In the lab, C (diamond, Fd-3m) shows a highest zone-centre phonon of 1332 cm⁻¹ (single crystal, Raman). At the GFN1-xTB (tight binding) level, lonsdaleite (C) in P63/mmc (remark: without LO-TO splitting) shows a top optical phonon of 1330 cm-1.
According to MACE-MPA-0 (machine-learned potential), intermetallic W<sub>5</sub>Ta<sub>4</sub> in C2/m has an energy of formation of -0.1 eV/atom.